First-principles data

Calculations on the reaction MoO2(CH3)Br* → MoO2Br* + CH3* on Mo(111) with optB88-vdW//rev-vdW-DF2 (remark: the same calculation in rev-vdW-DF2 missed its lab check) yield a forward barrier Ea,fwd, referenced to the adsorbed reactant of 0.02 eV.
With r2SCAN+rVV10//rev-vdW-DF2, we obtain for the TaN(10-11) surface reaction Ta(NH2)F3* → Ta(NH)F3* + H* (ε phase, N-terminated slab) (remark: the same calculation in rev-vdW-DF2 missed its lab check) a forward barrier Ea,fwd, referenced to the adsorbed reactant of 1.16 eV.
Calculations on the reaction O2* → 2 O* on Ru/Si-terminated CsCl-type RuSi(110) precovered with 13.4 O per nm² (0.97 nm² cell) with optB88-vdW//rev-vdW-DF2 (remark: the same calculation in rev-vdW-DF2 missed its lab check on clean surfaces' barriers; the surface itself rearranges; the layer rearranges into a higher form than its reference, and a lower one may exist; an adsorbed state may be short-lived; it may split as it lands; the layer has a lower arrangement that the search missed; may include a further rebuilding of the surface; the path may rise further; only an estimate, as no saddle converged) yield a forward barrier Ea,fwd, referenced to the adsorbed reactant of 0.09 eV.
With r2SCAN+rVV10//rev-vdW-DF2, we obtain for the reaction Al(CH3CH(CH2)CH3)(N(CH3)2)* → Al(N(CH3)2)* + CH3CH(CH2)CH3* on Al/Sc-terminated Al3Sc(111) (remark: the same calculation in rev-vdW-DF2 missed its lab check; the barrier may be too low, as DFT didn't follow the whole path) a forward barrier Ea,fwd, referenced to the adsorbed reactant of 1.50 eV.